Relaxed structures from a DFT study of interstitial H near the interface of amorphous Al2O3 on bixbyite In2O3(001)

They can include metastable forms and reference structures, such as a clean host or a free molecule. Learned potentials proposed many of the starting structures, and made any amorphous part.

A periodic cell (Al44HIn48O138, charge +1), relaxed in r2SCAN:
231
Lattice="10.1571 0 0 0 10.1571 0 0 0 26.5713" pbc="T T T"
O 6.486 4.036 0.132
O 1.995 4.513 0.3
O 3.9 9.496 0.345
In 2.704 7.796 0.961
In 7.894 2.712 1.119
In 0.107 4.968 1.105
In 7.624 7.776 1.148
In 0.234 9.859 1.069
In 5.313 0.591 1.247
In 2.722 2.78 1.259
In 5.38 5.448 1.282
O 9.332 1.262 2.095
O 1.221 6.454 2.139
O 6.325 9.112 2.134
O 4.217 4.045 2.236
O 4.028 6.807 2.341
O 1.736 9.187 2.411
O 8.75 4.15 2.484
O 6.82 6.361 2.534
O 9.094 8.68 2.468
O 3.682 1.342 2.552
O 6.52 1.757 2.627
O 1.38 3.646 2.692
In 7.839 0.136 3.325
In 2.673 5.258 3.319
In 9.985 2.685 3.691
In 0.492 7.772 3.65
In 5.532 7.778 3.674
In 4.931 2.686 3.77
In 2.673 0.163 3.998
In 7.801 5.235 4.069
O 1.355 1.708 4.835
O 6.451 3.69 4.832
O 9.116 6.822 4.804
O 4.01 8.733 4.764
O 8.749 1.279 4.873
O 3.664 4.147 4.911
O 1.737 6.364 4.882
O 6.8 9.204 4.857
O 6.323 6.448 5.241
O 1.255 9.117 5.211
O 4.104 1.344 5.282
O 9.212 4.039 5.266
In 0.156 0.498 6.223
In 2.688 2.712 6.224
In 7.779 2.701 6.233
In 5.223 4.908 6.242
In 0.162 5.595 6.221
In 2.674 7.784 6.218
In 7.76 7.787 6.209
In 5.231 9.972 6.208
O 6.337 1.368 7.185
O 1.266 4.053 7.206
O 4.098 6.445 7.201
O 9.187 9.123 7.185
O 1.717 1.288 7.585
O 9.112 1.727 7.644
O 6.793 4.127 7.563
O 8.729 6.363 7.555
O 6.411 8.754 7.625
O 3.641 9.213 7.55
O 4.02 3.668 7.679
O 1.338 6.823 7.654
In 7.75 0.167 8.398
In 2.679 5.245 8.429
In 4.862 7.801 8.744
In 0.494 2.705 8.752
In 5.564 2.704 8.773
In 9.941 7.783 8.76
In 2.671 0.17 9.104
In 7.758 5.252 9.088
O 6.407 6.838 9.844
O 6.781 1.27 9.945
O 4.008 1.734 9.938
O 9.106 3.662 9.858
O 1.316 8.767 9.886
O 8.702 9.211 9.948
O 1.705 4.129 9.985
O 3.628 6.384 9.962
O 6.357 4.067 10.308
O 9.173 6.439 10.338
O 4.087 9.154 10.326
O 1.23 1.363 10.36
In 5.191 0.531 11.326
In 2.656 2.681 11.331
In 7.778 2.702 11.261
In 0.122 4.875 11.283
In 5.234 5.617 11.265
In 2.67 7.821 11.277
In 7.712 7.794 11.288
In 0.09 9.993 11.296
O 4.116 4.045 12.16
O 1.224 6.426 12.295
O 6.265 9.136 12.293
O 9.164 1.36 12.391
O 6.414 1.82 12.627
O 8.742 4.11 12.623
O 6.764 6.371 12.615
O 4.008 6.896 12.689
O 9.067 8.768 12.669
O 1.642 9.17 12.655
O 1.351 3.649 12.766
O 3.588 1.318 12.85
In 2.716 5.286 13.348
In 7.659 0.128 13.466
In 4.9 2.776 13.803
In 0.39 7.705 13.775
In 9.979 2.717 13.899
In 5.493 7.77 13.935
In 7.817 5.277 14.118
In 2.5 0.062 14.234
O 3.86 4.336 14.814
O 8.912 6.918 14.824
O 6.979 8.965 14.998
O 4.122 9.101 14.97
O 1.034 1.378 15.097
O 6.623 3.631 15.064
O 8.633 1.128 15.221
O 5.771 1.29 15.152
O 2.019 6.281 15.193
O 9.232 4.082 15.335
O 6.119 6.23 15.299
O 1.072 8.873 15.468
Al 7.223 2.081 15.747
Al 8.005 7.931 15.949
Al 4.693 0.228 16.017
Al 10.084 0.15 16.103
Al 5.912 4.785 16.248
Al 2.971 4.924 16.228
O 3.326 1.22 16.362
O 1.532 3.855 16.379
Al 1.56 7.326 16.619
H 6.603 9.684 16.635
Al 1.845 2.076 16.747
Al 10.121 4.743 16.681
O 9.096 9.017 16.913
O 4.539 4.125 17.176
O 0.021 6.471 17.17
O 5.908 9.957 17.288
O 7.359 4.883 17.392
O 7.088 7.58 17.426
O 7.235 2.101 17.519
O 2.773 6.144 17.548
O 0.591 1.023 17.551
O 1.393 8.4 18.11
O 9.646 3.861 18.238
Al 7.898 3.483 18.399
Al 9.783 8.113 18.381
O 2.342 2.779 18.468
Al 7.541 6.263 18.469
Al 4.075 3.165 18.586
Al 5.898 8.237 18.648
Al 6.534 0.881 18.719
O 4.226 8.507 18.656
Al 0.732 0.638 19.298
O 4.941 1.726 19.283
Al 0.919 3.525 19.294
Al 2.851 5.824 19.26
Al 2.68 8.694 19.299
O 6.147 6.613 19.468
O 8.869 6.916 19.485
O 6.796 9.461 19.561
O 9.674 9.504 19.622
O 6.86 3.947 19.729
O 2.398 0.217 19.828
O 4.024 4.52 19.751
O 7.713 1.49 20.005
O 1.452 5.009 20.015
O 0.264 2.14 20.175
O 2.462 7.231 20.313
Al 5.989 5.39 20.744
Al 8.202 9.845 20.678
Al 3.957 0.964 20.773
Al 6.557 2.587 20.958
Al 8.604 6.807 21.304
Al 9.313 2.251 21.607
O 3.187 2.463 21.565
Al 3.855 4.244 21.578
O 4.519 6.125 21.557
O 5.595 1.215 21.703
Al 1.671 6.188 21.657
O 5.557 3.891 21.826
O 7.412 5.649 21.78
O 7.854 8.379 21.795
O 3.801 9.476 21.783
O 9.172 0.521 22.023
O 7.821 2.936 22.134
O 10.088 6.182 22.053
Al 4.042 7.678 22.23
O 0.173 3.398 22.5
O 2.42 4.689 22.489
Al 1.849 2.85 22.785
O 1.511 0.972 22.926
O 2.415 7.372 22.859
Al 7.02 4.214 23.148
Al 2.968 10.153 23.193
Al 0.029 0.081 23.408
Al 10.011 4.962 23.424
Al 6.955 8.321 23.385
Al 5.761 1.194 23.468
O 5.237 7.793 23.576
O 0.137 8.581 23.958
O 6.941 10.05 23.985
O 4.138 0.938 24.109
O 6.211 2.73 24.175
O 8.496 4.673 24.21
O 6.184 5.401 24.181
O 7.986 7.394 24.446
O 1.694 3.2 24.566
O 0.922 5.879 24.565
Al 1.79 7.72 24.556
O 2.525 9.368 24.656
O 9.527 1.089 24.771
Al 4.878 6.38 24.889
O 4.126 4.588 25.208
Al 2.359 4.905 25.217
Al 7.534 5.816 25.284
Al 7.961 0.391 25.381
Al 9.477 7.806 25.411
O 3.17 6.816 25.472
Al 0.51 2.289 25.562
Al 5.287 3.285 25.571
Al 3.261 0.494 25.744
O 6.057 6.739 26.302
O 0.912 8.093 26.325
O 8.643 9.181 26.311
O 4.243 2.03 26.429
O 1.625 1.2 26.514
O 6.971 1.197 26.524
O 9.626 3.247 26.561
O 8.83 6.366 26.555

A periodic cell (Al44HIn48O138, charge -1), relaxed in r2SCAN:
231
Lattice="10.1571 0 0 0 10.1571 0 0 0 26.5713" pbc="T T T"
O 9.564 3.176 0.001
O 6.522 3.993 0.16
O 1.929 4.532 0.189
O 3.851 9.415 0.345
In 2.63 7.714 0.915
In 0.071 4.943 1.023
In 7.863 2.661 1.146
In 7.572 7.716 1.137
In 0.191 9.791 1.067
In 2.69 2.807 1.179
In 5.28 5.396 1.183
In 5.251 0.534 1.26
O 9.299 1.209 2.106
O 1.167 6.407 2.133
O 6.29 9.07 2.135
O 4.177 4.01 2.23
O 3.972 6.765 2.303
O 1.701 9.131 2.411
O 3.633 1.328 2.535
O 8.746 4.122 2.482
O 6.744 6.295 2.502
O 9.05 8.624 2.468
O 6.482 1.706 2.639
O 1.364 3.613 2.647
In 7.814 0.097 3.327
In 2.636 5.224 3.303
In 0.473 7.742 3.646
In 5.497 7.724 3.649
In 9.975 2.664 3.671
In 4.899 2.666 3.755
In 2.649 0.14 3.975
In 7.78 5.212 4.04
O 3.998 8.709 4.742
O 1.346 1.702 4.83
O 6.435 3.666 4.823
O 9.099 6.794 4.797
O 6.781 9.169 4.848
O 8.738 1.259 4.867
O 3.649 4.134 4.907
O 1.727 6.346 4.876
O 6.316 6.427 5.229
O 1.248 9.103 5.206
O 4.09 1.322 5.272
O 9.208 4.025 5.255
In 0.157 0.496 6.222
In 2.689 2.701 6.227
In 7.78 2.692 6.226
In 5.223 4.89 6.238
In 0.158 5.578 6.223
In 2.675 7.773 6.212
In 7.756 7.769 6.205
In 5.232 9.96 6.196
O 6.34 1.36 7.173
O 1.278 4.051 7.213
O 4.107 6.438 7.193
O 9.188 9.116 7.163
O 3.65 9.205 7.535
O 1.727 1.282 7.583
O 9.128 1.733 7.641
O 6.814 4.13 7.559
O 8.743 6.362 7.551
O 1.348 6.816 7.646
O 6.419 8.751 7.613
O 4.035 3.66 7.674
In 7.763 0.166 8.396
In 2.7 5.249 8.443
In 4.882 7.795 8.749
In 0.514 2.71 8.772
In 5.594 2.714 8.783
In 9.968 7.796 8.762
In 2.706 0.182 9.107
In 7.793 5.255 9.101
O 6.448 6.842 9.825
O 6.821 1.298 9.93
O 4.037 1.753 9.941
O 9.146 3.683 9.877
O 1.357 8.777 9.876
O 8.745 9.224 9.919
O 1.738 4.138 9.996
O 3.664 6.392 9.966
O 6.393 4.075 10.312
O 9.229 6.445 10.329
O 4.122 9.17 10.303
O 1.282 1.387 10.358
In 5.229 0.545 11.328
In 7.826 2.724 11.288
In 0.183 4.908 11.327
In 5.293 5.635 11.296
In 2.719 7.846 11.302
In 7.76 7.807 11.292
In 0.146 10.023 11.298
In 2.703 2.707 11.37
O 4.166 4.065 12.193
O 6.315 9.154 12.228
O 1.301 6.458 12.327
O 9.216 1.398 12.383
O 6.455 1.823 12.613
O 6.851 6.366 12.587
O 9.142 8.801 12.609
O 1.73 9.234 12.647
O 8.807 4.131 12.656
O 4.084 6.924 12.685
O 1.418 3.693 12.805
O 3.653 1.345 12.854
In 2.804 5.323 13.418
In 7.717 0.136 13.454
In 4.982 2.769 13.838
In 0.453 7.783 13.789
In 10.01 2.767 13.954
In 5.555 7.784 13.965
In 7.934 5.332 14.175
In 2.565 0.12 14.293
O 9.014 6.996 14.791
O 4.08 4.445 14.861
O 7.076 8.923 14.857
O 6.745 3.571 15.035
O 4.176 9.102 15.033
O 1.059 1.455 15.095
O 8.695 1.148 15.209
O 5.845 1.261 15.175
O 6.232 6.185 15.239
O 2.228 6.341 15.235
O 9.373 4.191 15.411
O 1.152 8.959 15.429
Al 7.282 2.031 15.808
Al 7.968 7.933 16.009
Al 4.76 0.25 16.08
Al 10.123 0.17 16.113
Al 5.889 4.711 16.14
O 3.332 1.271 16.23
Al 3.138 5.005 16.319
O 1.683 3.944 16.41
Al 1.868 7.41 16.665
Al 1.891 2.15 16.751
Al 0.13 4.839 16.766
O 9.124 9.03 16.904
H 8.546 6.677 17.002
O 4.575 4.031 17.157
O 6.635 7.811 17.249
O 0.467 6.494 17.308
O 7.214 4.846 17.386
O 0.598 1.123 17.532
O 5.504 0.015 17.614
O 7.364 2.11 17.576
O 3.214 6.333 17.561
O 1.477 8.634 17.971
Al 7.367 6.467 18.142
Al 9.862 8.036 18.274
Al 7.957 3.604 18.393
O 9.754 4.028 18.356
O 2.374 2.826 18.526
Al 5.757 8.599 18.489
Al 4.104 3.23 18.629
Al 6.537 0.949 18.75
O 4.16 8.295 19.084
O 5.92 6.483 19.231
Al 0.699 0.711 19.268
Al 3.916 6.454 19.29
O 8.686 6.995 19.367
Al 2.524 8.774 19.354
O 4.993 1.879 19.458
Al 1.043 3.603 19.476
O 6.821 9.481 19.556
O 9.733 9.496 19.608
O 4.179 4.59 19.721
O 2.391 0.311 19.813
O 6.91 3.888 19.759
O 7.707 1.46 20.107
O 2.141 7.25 20.103
O 0.228 2.183 20.187
O 1.778 4.711 20.646
Al 5.925 5.264 20.577
Al 8.226 9.847 20.643
Al 3.9 1.024 20.798
Al 6.455 2.563 20.955
O 4.357 6.342 21.213
Al 8.455 6.82 21.159
Al 1.517 6.317 21.427
Al 3.606 4.258 21.502
Al 9.241 2.27 21.601
O 3.068 2.45 21.55
O 7.24 5.714 21.708
O 5.513 1.204 21.771
O 5.416 3.941 21.802
O 7.821 8.397 21.775
O 3.698 9.488 21.79
O 9.956 6.18 21.917
O 9.146 0.53 22.036
O 7.74 2.964 22.143
Al 3.972 7.725 22.214
O 0.167 3.389 22.56
O 2.324 7.303 22.743
Al 1.856 2.821 22.909
O 1.457 0.944 22.971
Al 6.878 4.242 23.081
O 2.775 4.483 23.088
Al 2.904 10.147 23.209
Al 9.904 4.989 23.334
Al 6.906 8.3 23.334
Al 10.131 0.055 23.405
Al 5.694 1.177 23.507
O 5.183 7.757 23.527
O 0.085 8.544 23.939
O 6.867 10.014 24.002
O 8.392 4.7 24.131
O 4.074 0.893 24.152
O 6.126 2.724 24.189
O 6.075 5.391 24.168
O 7.919 7.385 24.425
O 0.833 5.851 24.484
Al 1.717 7.633 24.465
O 2.482 9.281 24.631
O 1.661 3.016 24.69
O 9.457 1.009 24.801
Al 4.823 6.377 24.905
Al 2.388 4.785 25.015
Al 7.468 5.803 25.238
O 3.111 6.771 25.344
Al 7.891 0.323 25.394
Al 9.427 7.756 25.384
Al 0.433 2.181 25.606
Al 5.297 3.229 25.645
O 4.183 4.604 25.576
Al 3.193 0.412 25.754
O 6.028 6.749 26.286
O 0.854 8.032 26.312
O 8.589 9.12 26.319
O 6.913 1.149 26.537
O 4.21 1.958 26.451
O 8.776 6.32 26.519
O 1.562 1.091 26.558

A periodic cell (Al44HIn48O138, charge -1), relaxed in r2SCAN:
231
Lattice="10.1571 0 0 0 10.1571 0 0 0 26.5713" pbc="T T T"
O 6.476 4.003 0.147
O 1.958 4.501 0.246
O 3.878 9.461 0.363
In 2.68 7.749 0.934
In 7.876 2.679 1.116
In 0.087 4.947 1.063
In 7.599 7.738 1.127
In 0.214 9.812 1.054
In 2.704 2.781 1.224
In 5.291 0.566 1.251
In 5.342 5.426 1.25
O 9.32 1.225 2.093
O 1.196 6.422 2.136
O 6.311 9.084 2.129
O 4.193 4.03 2.229
O 4.004 6.785 2.334
O 1.719 9.156 2.407
O 3.658 1.334 2.547
O 8.739 4.126 2.476
O 6.79 6.33 2.519
O 9.071 8.644 2.463
O 6.502 1.731 2.632
O 1.368 3.625 2.671
In 7.829 0.111 3.318
In 2.65 5.239 3.312
In 0.481 7.754 3.643
In 9.973 2.669 3.676
In 5.515 7.757 3.663
In 4.912 2.675 3.762
In 2.656 0.151 3.985
In 7.791 5.223 4.054
O 1.345 1.703 4.828
O 6.438 3.682 4.82
O 9.102 6.809 4.796
O 3.999 8.724 4.751
O 6.786 9.19 4.848
O 8.738 1.27 4.864
O 3.652 4.138 4.903
O 1.727 6.356 4.877
O 6.315 6.439 5.23
O 1.244 9.111 5.204
O 4.089 1.335 5.275
O 9.206 4.032 5.254
In 0.149 0.499 6.224
In 2.679 2.707 6.226
In 7.772 2.7 6.228
In 5.215 4.904 6.239
In 0.151 5.59 6.223
In 2.666 7.781 6.216
In 7.75 7.782 6.209
In 5.222 9.967 6.205
O 6.33 1.369 7.169
O 1.263 4.053 7.199
O 4.094 6.447 7.191
O 9.177 9.123 7.168
O 6.796 4.133 7.548
O 8.726 6.366 7.546
O 3.632 9.215 7.538
O 1.71 1.285 7.579
O 9.111 1.733 7.636
O 1.33 6.824 7.644
O 6.402 8.757 7.614
O 4.019 3.671 7.665
In 7.743 0.174 8.401
In 2.678 5.25 8.437
In 0.493 2.711 8.768
In 5.562 2.712 8.775
In 4.854 7.807 8.756
In 9.945 7.795 8.766
In 2.669 0.175 9.112
In 7.758 5.264 9.094
O 6.412 6.846 9.824
O 6.778 1.293 9.93
O 3.999 1.75 9.917
O 9.104 3.679 9.855
O 1.322 8.77 9.887
O 8.717 9.227 9.923
O 1.707 4.136 9.974
O 3.627 6.398 9.957
O 6.353 4.082 10.287
O 9.188 6.45 10.324
O 4.083 9.166 10.315
O 1.241 1.376 10.353
In 5.173 0.56 11.339
In 7.77 2.728 11.273
In 0.13 4.892 11.302
In 5.24 5.62 11.286
In 2.677 7.832 11.309
In 7.718 7.823 11.283
In 0.105 10.02 11.315
In 2.672 2.694 11.36
O 4.127 4.054 12.172
O 6.275 9.167 12.23
O 1.233 6.442 12.33
O 9.149 1.392 12.362
O 6.392 1.864 12.617
O 8.732 4.135 12.624
O 6.802 6.384 12.572
O 9.085 8.799 12.634
O 1.326 3.663 12.734
O 4.024 6.883 12.685
O 1.68 9.208 12.657
O 3.614 1.312 12.828
In 2.719 5.273 13.393
In 7.634 0.179 13.465
In 0.397 7.766 13.788
In 4.904 2.739 13.903
In 9.959 2.745 13.927
In 5.518 7.775 13.926
In 7.869 5.327 14.135
In 2.561 0.066 14.297
O 3.719 4.185 14.83
O 8.933 6.997 14.837
O 7.011 8.943 14.875
O 4.179 9.038 15.003
O 5.855 1.172 15.131
O 1.026 1.436 15.053
O 8.658 1.167 15.192
O 6.664 3.575 15.154
O 6.167 6.174 15.197
O 2.141 6.348 15.237
O 9.322 4.201 15.326
O 1.081 8.924 15.447
Al 7.218 2.006 15.849
Al 8.024 8.065 15.95
Al 4.787 0.162 16.094
Al 10.116 0.22 16.091
O 3.293 1.123 16.115
Al 6.051 4.833 16.281
Al 3.025 5.018 16.301
O 1.574 3.911 16.404
Al 1.94 2.125 16.688
Al 0.034 4.806 16.725
Al 1.609 7.352 16.663
O 9.121 9.101 16.926
O 4.584 4.587 17.154
O 0.024 6.56 17.168
H 5.148 2.311 17.254
O 7.509 4.87 17.404
O 7.081 7.582 17.357
O 0.67 1.098 17.516
O 7.506 1.981 17.597
O 5.57 9.888 17.593
O 2.653 6.163 17.679
O 1.437 8.542 18.036
O 9.815 3.96 18.33
O 2.563 2.783 18.383
Al 4.361 3.18 18.374
Al 8.062 3.461 18.424
Al 7.627 6.315 18.416
Al 9.843 8.163 18.367
Al 5.869 8.282 18.578
Al 6.518 0.828 18.717
O 4.154 7.941 18.951
Al 0.802 0.675 19.247
Al 1.187 3.549 19.297
Al 2.617 8.677 19.341
Al 3.347 6.156 19.365
O 6.255 6.589 19.427
O 8.925 6.957 19.468
O 5.112 1.805 19.558
O 4.338 4.506 19.628
O 6.84 9.405 19.59
O 9.751 9.54 19.615
O 6.971 3.872 19.722
O 2.504 0.237 19.756
O 7.78 1.424 20.103
O 0.363 2.171 20.137
O 1.949 4.83 20.255
O 2.121 7.298 20.307
Al 5.946 5.266 20.572
Al 8.249 9.819 20.666
Al 3.979 0.988 20.797
Al 6.459 2.507 20.921
O 4.293 6.221 21.201
Al 8.568 6.756 21.256
Al 3.688 4.193 21.372
Al 9.232 2.229 21.487
O 3.112 2.431 21.533
Al 1.683 6.131 21.631
O 7.31 5.648 21.743
O 5.569 1.152 21.817
O 5.449 3.909 21.794
O 7.905 8.348 21.806
O 3.751 9.459 21.788
O 9.197 0.509 22.026
O 10.066 6.082 21.989
O 7.752 2.919 22.112
Al 3.998 7.68 22.175
O 0.141 3.342 22.472
O 2.5 4.641 22.692
Al 1.822 2.823 22.794
O 2.417 7.313 22.868
O 1.515 0.943 22.971
Al 6.941 4.21 23.065
Al 2.961 10.128 23.213
Al 6.952 8.266 23.341
Al 0.022 0.059 23.401
Al 9.966 4.908 23.375
Al 5.757 1.153 23.533
O 5.229 7.7 23.485
O 0.124 8.55 23.956
O 6.916 9.976 24.021
O 4.127 0.886 24.163
O 6.189 2.7 24.202
O 8.447 4.644 24.165
O 6.133 5.352 24.183
O 7.961 7.347 24.437
Al 1.769 7.68 24.529
O 1.648 3.132 24.586
O 0.852 5.853 24.554
O 2.508 9.323 24.668
O 9.507 1.024 24.799
Al 4.84 6.341 24.876
Al 2.326 4.84 25.118
Al 7.509 5.766 25.248
O 4.108 4.569 25.302
Al 7.946 0.322 25.39
Al 9.466 7.738 25.385
O 3.147 6.798 25.452
Al 0.473 2.233 25.567
Al 5.275 3.266 25.578
Al 3.236 0.451 25.756
O 6.028 6.721 26.287
O 0.885 8.049 26.33
O 8.629 9.112 26.312
O 4.233 2 26.447
O 6.969 1.135 26.544
O 1.603 1.158 26.53
O 8.798 6.312 26.544
O 9.597 3.202 26.562

A periodic cell (Al44HIn48O138, charge -1), relaxed in r2SCAN:
231
Lattice="10.1571 0 0 0 10.1571 0 0 0 26.5713" pbc="T T T"
O 6.454 3.999 0.151
O 1.941 4.508 0.236
O 3.867 9.475 0.343
In 2.671 7.761 0.934
In 7.86 2.68 1.117
In 0.073 4.952 1.065
In 7.588 7.749 1.127
In 0.203 9.825 1.053
In 5.278 0.57 1.245
In 2.691 2.788 1.217
In 5.336 5.428 1.255
O 9.305 1.23 2.094
O 1.187 6.428 2.131
O 6.297 9.088 2.131
O 4.18 4.032 2.229
O 3.995 6.789 2.33
O 1.709 9.16 2.404
O 3.645 1.336 2.541
O 8.727 4.127 2.478
O 6.784 6.333 2.522
O 9.062 8.649 2.461
O 6.489 1.73 2.63
O 1.355 3.628 2.667
In 7.815 0.11 3.323
In 2.641 5.238 3.313
In 0.469 7.752 3.645
In 9.965 2.666 3.679
In 5.509 7.753 3.668
In 4.899 2.671 3.763
In 2.65 0.145 3.987
In 7.779 5.215 4.059
O 1.336 1.695 4.83
O 6.429 3.669 4.826
O 9.094 6.801 4.801
O 3.989 8.713 4.755
O 8.73 1.26 4.867
O 3.641 4.129 4.907
O 1.716 6.348 4.877
O 6.779 9.179 4.854
O 6.305 6.427 5.236
O 1.237 9.101 5.204
O 4.084 1.322 5.276
O 9.195 4.021 5.258
In 0.141 0.485 6.229
In 2.671 2.693 6.233
In 7.764 2.684 6.237
In 5.208 4.888 6.248
In 0.144 5.575 6.228
In 2.658 7.767 6.223
In 7.742 7.767 6.218
In 5.214 9.953 6.215
O 6.326 1.348 7.18
O 1.254 4.035 7.206
O 4.085 6.428 7.199
O 9.172 9.105 7.178
O 3.627 9.194 7.545
O 1.706 1.265 7.583
O 9.105 1.714 7.642
O 6.787 4.114 7.559
O 8.716 6.345 7.555
O 1.321 6.805 7.647
O 6.395 8.736 7.625
O 4.013 3.65 7.674
In 7.741 0.151 8.415
In 2.668 5.229 8.448
In 0.49 2.687 8.78
In 5.556 2.688 8.789
In 4.851 7.779 8.768
In 9.934 7.768 8.778
In 2.663 0.149 9.12
In 7.757 5.234 9.107
O 6.405 6.813 9.846
O 6.775 1.267 9.942
O 4 1.715 9.928
O 9.1 3.647 9.868
O 1.317 8.739 9.891
O 8.708 9.193 9.941
O 1.702 4.109 9.986
O 3.621 6.371 9.967
O 6.356 4.05 10.304
O 9.18 6.417 10.339
O 4.074 9.134 10.321
O 1.241 1.344 10.361
In 5.176 0.515 11.348
In 7.768 2.694 11.294
In 0.122 4.856 11.323
In 5.239 5.589 11.302
In 2.669 7.802 11.321
In 7.711 7.78 11.311
In 0.104 9.981 11.326
In 2.676 2.661 11.372
O 4.132 4.016 12.169
O 6.269 9.118 12.243
O 9.151 1.351 12.369
O 1.22 6.41 12.351
O 6.402 1.795 12.638
O 8.726 4.102 12.642
O 6.792 6.345 12.621
O 1.322 3.619 12.746
O 4.02 6.852 12.694
O 9.086 8.753 12.659
O 1.673 9.178 12.658
O 3.634 1.284 12.844
In 2.719 5.232 13.386
In 7.642 0.133 13.465
In 0.384 7.718 13.826
In 4.957 2.696 13.936
In 9.945 2.707 13.949
In 5.504 7.694 13.978
In 7.853 5.272 14.184
In 2.571 0.056 14.279
O 3.744 4.152 14.804
O 8.901 6.963 14.899
O 6.983 8.914 14.88
O 4.14 8.992 15.028
O 1.067 1.41 15.069
O 6.757 3.47 15.119
O 5.809 1.146 15.233
O 8.717 1.127 15.192
O 2.179 6.287 15.235
O 9.379 4.205 15.331
O 6.081 6.05 15.269
O 1.149 8.897 15.427
Al 7.249 1.815 15.982
Al 8.005 8.079 15.983
Al 4.729 0.094 16.132
Al 0.004 0.159 16.093
O 3.336 1.184 16.196
Al 6.116 4.646 16.315
Al 3.087 4.926 16.284
O 1.607 3.887 16.446
Al 1.927 2.107 16.703
Al 0.068 4.798 16.737
Al 1.735 7.321 16.655
O 9.239 8.974 16.901
O 4.629 4.125 17.11
H 7.568 0.401 17.19
O 0.189 6.516 17.222
O 7.535 5.02 17.415
O 7.001 7.695 17.382
O 0.654 1.083 17.52
O 6.982 2.489 17.598
O 2.882 6.136 17.63
O 5.305 9.905 17.727
O 1.533 8.53 18.012
O 9.785 3.954 18.334
Al 7.566 6.437 18.434
Al 9.946 8.108 18.36
Al 6.639 0.82 18.535
O 2.499 2.774 18.462
Al 7.997 3.618 18.462
Al 4.222 3.223 18.56
Al 5.801 8.36 18.638
O 4.131 7.939 19.079
Al 0.793 0.706 19.256
Al 1.132 3.58 19.336
O 5.067 1.897 19.446
Al 3.34 6.214 19.396
Al 2.611 8.719 19.386
O 6.239 6.68 19.497
O 8.927 6.975 19.455
O 6.825 9.471 19.596
O 9.785 9.531 19.598
O 4.311 4.599 19.655
O 2.492 0.278 19.772
O 6.979 4.028 19.799
O 7.806 1.52 19.968
O 0.356 2.188 20.161
O 1.911 4.867 20.264
O 2.051 7.319 20.295
Al 5.946 5.354 20.639
Al 8.257 9.848 20.616
Al 3.976 1.038 20.752
Al 6.471 2.566 20.849
O 4.26 6.248 21.263
Al 8.561 6.792 21.252
Al 3.688 4.26 21.426
Al 9.225 2.268 21.478
O 3.112 2.482 21.526
Al 1.655 6.169 21.639
O 5.566 1.209 21.733
O 5.44 3.953 21.805
O 7.296 5.721 21.811
O 7.91 8.387 21.786
O 3.75 9.489 21.779
O 9.164 0.546 21.989
O 10.045 6.112 21.996
O 7.732 2.931 22.09
Al 3.989 7.723 22.209
O 0.123 3.382 22.462
O 2.474 4.677 22.715
Al 1.801 2.85 22.783
O 1.485 0.971 22.937
O 2.391 7.357 22.864
Al 6.929 4.217 23.077
Al 2.938 0.013 23.187
Al 6.953 8.283 23.32
Al 10.146 0.087 23.372
Al 9.946 4.938 23.38
Al 5.748 1.185 23.467
O 5.228 7.724 23.498
O 0.107 8.586 23.948
O 6.903 10.006 23.981
O 4.12 0.924 24.119
O 6.178 2.715 24.181
O 8.434 4.65 24.173
O 6.12 5.359 24.199
O 7.952 7.367 24.429
Al 1.756 7.718 24.531
O 1.625 3.146 24.575
O 0.832 5.882 24.556
O 2.502 9.36 24.645
O 9.481 1.05 24.773
Al 4.831 6.357 24.886
Al 2.308 4.857 25.107
Al 7.501 5.79 25.245
O 4.09 4.582 25.296
Al 7.922 0.34 25.37
O 3.136 6.822 25.444
Al 9.455 7.762 25.378
Al 0.454 2.245 25.56
Al 5.261 3.277 25.565
Al 3.234 0.475 25.736
O 6.021 6.732 26.294
O 0.879 8.075 26.318
O 8.613 9.135 26.302
O 4.217 2.008 26.43
O 6.949 1.145 26.533
O 1.588 1.171 26.518
O 8.79 6.332 26.539
O 9.579 3.209 26.562
